First-principles data

rev-vdW-DF2 with HSE06 band edges gives the point defect P_i in ordered Ga0.5Al0.5Sb (P-4m2) (ordered alloy, elemental reference states for all atomic chemical potentials) (remark: a lower state may be missing; not checked against measurements) a formation energy with Fermi level in mid gap of 2.10 eV and a most stable charge with Fermi level in mid gap of -1 e.

r2SCAN+rVV10 predicts that 2H-MoTe2 (P63/mmc) with a substitutional Tc_Mo density of 5.4×10²⁰ cm⁻³ (4.17% of the Mo sublattice) (bulk layered crystal, periodic array of neutral dopants, at the undoped r2SCAN+rVV10 lattice, site symmetry mm2) (remark: not checked against measurements; another form is close in energy, and other methods may prefer it) has a mean linear lattice strain if the cell were freed of 0.009 %, a lattice strain along c if the cell were freed of -0.072 %, a lattice strain perpendicular to c if the cell were freed of 0.050 %, a linear lattice strain per dopant density of 0.17 Å³ and a computed change in the band gap from the dopants' lattice strain alone of -0.005 eV.

r2SCAN+rVV10 predicts that the band of the symmetric C-H stretch of CH3 bonded to C (6 modes per cell) at the reacting site after the step O-H* + Hf(NEt2)4 → O-Hf(NEt2)3* + HNEt2 on α-cristobalite SiO2(101) surface with 4.9 single silanol groups per nm² (cell area 1.6 nm²) (remark: such values missed their lab check in r2SCAN+rVV10; the product may have lower forms) has a harmonic wavenumber (intensity-weighted mean) of 3014 cm-1, an anharmonic wavenumber (Morse estimate) of 2886 cm-1 and a harmonic wavenumber with D in place of H of 2166 cm-1.

LDA on r2SCAN+rVV10 geometries predicts that a slab model of the orthorhombic Pca21 Hf0.5Zr0.5O2 (001) surface (free-standing, 6 cation layers) (polarization parallel to c, Hf and Zr on alternate planes, 1×2 cell, 2 × (OH⁻ added at the polarization's positive face, H⁺ added at its negative face), 1 Ba substituting Hf and 1 O vacancy per 53 Å² cell, dopants in the middle layers of the film) (remark: not checked against measurements; includes a rearrangement of a face) has a solution energy (taking up rock-salt BaO and giving off monoclinic HfO2) of 0.268 eV per Ba.

HSE06 on r2SCAN geometries gives a Zn atom (bonded to 4 O; 3.43 Å from the defect) at an O vacancy with one H 2.1 Å away (charge -1; as H on metal; the missing O was bonded to 1 In and 3 Zn; the metals nearest to the vacant site are Zn at 1.6 Å, Zn at 1.9 Å, In at 2.0 Å, Zn at 2.7 Å and Zn at 3.3 Å) in non-crystalline In–Ga–Zn oxide with [In]:[Ga]:[Zn] = 3:1:1 (remark: such values missed their lab check; a learned potential made the glass; it may ionize in a larger cell; metals trap two of the electrons, and in HSE06 such forms are almost never as stable as charge +1) a quadrupole coupling C_Q of ⁶⁷Zn of 45.8 MHz.

r²SCAN predicts that Si substituting for Al at the coincidence interface of Al-terminated θ-CuAl2(001) with N-terminated WC-type TaN(0001) (one solute atom per 1.08 nm², matched at 3:15 surface cells, rotated by 15°, TaN strained by 0.1% and -3.7%) (remark: not checked against measurements; an idealized interface, with no sites tried inside the TaN; may depend strongly on the coverage; the conductor would break within itself first; the fracture surfaces are metastable) has a free-surface segregation energy from a substitutional site in bulk CuAl2 (negative if bound) (solute on the CuAl2 fracture surface) of -0.58 eV.

r2SCAN-D4//ωB97X-D3(BJ) predicts that the gas-phase ion-pair formation e⁻ + NbCl5(PMe3) → NbCl5⁻ + PMe3⁺ + e⁻ (remark: not checked against measurements) has a thermochemical threshold energy at 0 K of 5.83 eV.

HSE06 predicts that the N_i–Ge_Ga complex in GaN (lowest formation energy configuration for each q) (remark: the pair may not be bound; not checked against measurements) has a transition level above the valence band top at a hydrostatic volume change of -1.5% (+2/+1) of 1.110 eV, a transition level above the valence band top at a hydrostatic volume change of +1.5% (+2/+1) of 1.169 eV, a transition level above the valence band top at -2% biaxial strain in the (001) plane (+2/+1) of 1.013 eV, a transition level above the valence band top at +2% biaxial strain in the (001) plane (+2/+1) of 1.109 eV, a transition level above the valence band top at -1% strain under uniaxial stress along [100] in the most favourable orientation (+2/+1) of 1.064 eV and a transition level above the valence band top at +1% strain under uniaxial stress along [100] in the most favourable orientation (+2/+1) of 1.083 eV.